r2SCAN run on ordered InP0.6Sb0.4 (#5) finished: lattice parameter a = 13.73 Å, b = 6.163 Å, c lattice constant = 9.714 Å, D_calc = 5.185 g/cm³, mean NN distance = 2.618 Å, cell angle beta (conventional cell) = 134.8 °
HSE06 run on Cd2OTe(1 1 0) surface (#122), 8.2 Å thick finished: calculated E_g^dir = 1.400 eV
HSE06 run on ordered Al2Se0.5S1.5Te (#8) finished: atomic volume = 26.4 Å³ per atom
r2SCAN run on YMnCo4 (#216), neutral Co vacancy, 24-atom supercell, referenced to the pure elements finished: defect formation enthalpy ΔH_f = 1.45 eV
r2SCAN run on Rh2In2Sn(1 0 1) surface (#127), 11.4 Å thick finished: DOS near E_F (about ±0.2 eV) = 0.478 states/eV per atom
PBEsol run on Cs2NaTiF6(1 1 0) surface (#225), 6.2 Å thick (remark: doubtful: the gap is so narrow that the bands may be crossed or inverted) finished: calculated band gap = 0.11 eV
LDA run on HfMoSi4(1 1 0) surface (#123), 9.1 Å thick finished: calculated band gap = 0.00 eV
PBEsol+D3(BJ) run on InAl2P2Sb (#44) finished: average electron effective mass = 0.14 m_0
HISS run on Ta3IrRh2(1 0 1) surface (#123), 11.0 Å thick finished: calculated band gap = 0.00 eV
optB88-vdW run on RhNiP(10-10) surface (#189), 10.2 Å thick finished: E_vac − E_F = 5.04 eV
r2SCAN run on ordered RuGe0.2Si0.8(1 1 0) surface (#123), 4.1 Å thick finished: mean NN distance = 2.453 Å, film thickness (nucleus to nucleus) = 2.304 Å, shortest interatomic distance = 2.432 Å
HSE06 run on PtIn5 (I4/mcm), neutral Pt vacancy, 24-atom cell finished: DOS near E_F (about ±0.4 eV) = 0.293 states/eV per atom